First-principles data

| Compound | Space group | System | Method | Result |
|---|---|---|---|---|
| NbReS$_2$Se$_2$ | P-6m2 | +3% biaxial strain in the (0001) plane, other dimensions held | r²SCAN+D3(BJ) | density of states within about 0.2 eV of the Fermi level 0.675 states/eV per atom; energy relative to the unstrained cell 26.20 meV/atom; mean in-plane stress, positive in tension 6.819 GPa |
| HgCd7S6Te2 | P3m1 | -1% biaxial strain in the (0001) plane | GGA-PBEsol | strain normal to the (0001) plane 0.875 % |